DFT results

compound, case, theory, remark, result
OH-terminated monoclinic HfO₂(-111) (2.3 terminal and 2.3 bridging OH nm⁻²), "RuO4 adsorbed, surface cell area 1.31 nm²", optB88-vdW//r²SCAN+rVV10, not checked against measurements, molecular adsorption energy (negative if bound) -1.23 eV
bare TiN(100), "reaction [C4H9S]* + ZrCp(NMe2)3 → NMe2* + [C4H9S]Zr(C5H5)(NMe2)2 (ZrCp(NMe2)3 = (cyclopentadienyl)tris(dimethylamido)zirconium) at a full inhibitor layer of butanethiol (bound by BuSH → C4H9S* + ½ H2; 5.6 per nm²), less one molecule per cell,, 1.78 nm² cell", optB88-vdW//r²SCAN+rVV10, "not checked against measurements; from a constrained structure, not a true saddle; the reference layer relaxed to a lower form", ΔETS (vs. separated reactants) 3.99 eV